At the r2SCAN+rVV10 level, the band of the O-H stretch of weakly hydrogen-bonded OH bonded to Si (the higher in wavenumber of 2 such; 2 modes per cell) at the reacting site after the step O-H* + HfCp2Me2 → O-Hf(C5H5)2Me* + CH4 on α-cristobalite SiO2(101) with a single-silanol density of 4.9 nm⁻² (A_cell = 1.6 nm²) (remark: such values missed their lab check in r2SCAN+rVV10; the product may have lower forms; rough for a hydrogen-bonded group) shows an anharmonic vibrational frequency in the Morse approximation of 3524 cm^-1.